Formula & Space group & Theory & Remark & Result \\
\hline
Ca3Au9Sb2 & Immm & DFT (r2SCAN) & - & field gradient Vzz (Sb) 14.4 ×10²¹ V/m²; field gradient's asymmetry (Sb) 0.90; quadrupole coupling size (Sb) 188 MHz; highest NQR line (Sb) 50.6 MHz \\
cubic CaYNi$_{4}$ & F$\bar{4}$3m, No. 216 & DFT (r2SCAN) & metallic, and in good metals electrons carry most of the heat & bulk over shear modulus 2.62; longitudinal sound speed 5.09 km/s; transverse sound speed 2.56 km/s; mean sound speed 2.87 km/s; Debye temperature 346 K; minimum lattice thermal conductivity 0.93 W/(m K) \\
orthorhombic Ti$_{3}$Ir$_{2}$PdGaAl$_{2}$ & Amm2, No. 38 & DFT (r2SCAN) & - & bulk modulus 182 GPa \\
CuZn5Ga & C2/c & DFT (r2SCAN) & - & mean Bader charge (Cu) -0.19 e; mean Bader charge (Zn) 0.06 e; mean Bader charge (Ga) -0.11 e \\
Zr2Ir5AlB2 & P4/mbm & DFT (r2SCAN) & - & resistivity times mean free path along worst axis 106 ×10⁻¹⁶ Ω m² \\
rhombohedral La$_{2}$MgNbO$_{6}$ & R$\bar{3}$, No. 148 & DFT (r2SCAN) & - & electron density of states mass 21 m_e; effective density of conduction states at 300 K 2.5e+21 per cm³; distance to the next conduction band of its spin 0.00 eV; hole mass 8.6 m_e; hole density of states mass 14 m_e; effective density of valence states at 300 K 1.2e+21 per cm³ \\
La2Ni4Sb3As & P-4m2 & DFT (r2SCAN) & - & mean Bader charge (La) 1.55 e; mean Bader charge (Ni) -0.34 e; mean Bader charge (Sb) -0.39 e; mean Bader charge (As) -0.57 e \\
monoclinic KPbPu$_{2}$Cl$_{8}$ & P2/m, No. 10 & r2SCAN+U & - & spin polarisation of current 100 % \\
Ca3Mg2In3 & Immm & DFT (r2SCAN) & - & interband ε2 (0.5 eV) 31; interband ε2 (0.75 eV) 62; interband ε2 (1 eV) 36; interband ε2 (1.25 eV) 28; interband ε2 (1.5 eV) 28; interband ε2 (2 eV) 23 \\
tetragonal CeZn$_{2}$Ga$_{2}$ & I4/mmm, No. 139 & DFT (r2SCAN) & - & electrons per atom (filled shells, Ce 5d) 2.5; band centre from the Fermi level (filled shells, Ce 5d) -2.27 eV; electrons per atom (filled shells, Ce 4f) 1.1; band centre from the Fermi level (filled shells, Ce 4f) -0.45 eV; electrons per atom (filled shells, Zn 3d) 9.9; band centre from the Fermi level (filled shells, Zn 3d) -7.61 eV \\
monoclinic K$_{3}$Sr$_{2}$UO$_{6}$ & C2/m, No. 12 & r2SCAN+U & - & energy above hull 0.0 meV/atom; density 4.92 g/cm³ \\
monoclinic Tl$_{2}$Cu(SeO$_{3}$)$_{2}$ & C2/m, No. 12 & r2SCAN+U+rVV10 & - & electrons per atom (filled shells, Tl 6s) 1.8; band centre from the valence band top (filled shells, Tl 6s) -3.20 eV; electrons per atom (filled shells, Tl 6p) 0.7; band centre from the valence band top (filled shells, Tl 6p) -3.20 eV; electrons per atom (filled shells, Cu 3d) 9.2; band centre from the valence band top (filled shells, Cu 3d) -3.85 eV \\
monoclinic Ti$_{3}$CS$_{3}$ & P2$_{1}$/m, No. 11 & DFT (r2SCAN) & - & colour CIELAB (L*) 68; colour CIELAB (a*) 1; colour CIELAB (b*) 9; colour CIELAB (C*) 9 \\
hexagonal Sc$_{2}$Cu$_{3}$Al & P6$_{3}$/mmc, No. 194 & DFT (r2SCAN) & - & shear modulus 56.7 GPa; Young's modulus 145 GPa; Poisson ratio 0.28; density 5.52 g/cm³; hydrostatic bulk modulus 111 GPa; universal anisotropy index 0.23 \\
orthorhombic Cs$_{2}$LiWF$_{6}$ & Pmmn, No. 59 & r2SCAN+U & - & electron mass (along c) 0.48 m_e; electron mass (along a) 0.51 m_e; electron mass (along b) 0.52 m_e \\
hexagonal Ti$_{6}$NiAl$_{2}$ & P$\bar{6}$2m, No. 189 & DFT (r2SCAN) & - & permittivity at 633 nm (ε1) 1.3; permittivity at 633 nm (ε2) 21 \\